1. uncovered (110) face of tantalum, surface Ta atom (bonded to H and 10 Ta, and to C and Si of the adsorbate; 0.2 Å above the adsorbate-free surface's top heavy atom; one of 2 alike) beside reacted SiMe3Cl (split into C3H9Si (on Ta) and Cl (on Ta)), coverage 0.81 × 10¹⁴ cm⁻²: RPBE ΔSCF on r²SCAN+rVV10 geometries (remark: its lab check passed, but had no case like this; other products may be lower) Ta 4f7/2 BE (vs. E_F, one-point calibration to experiment) 22.07 eV, Ta 4f7/2 relative binding energy (substrate line set to zero) 0.50 eV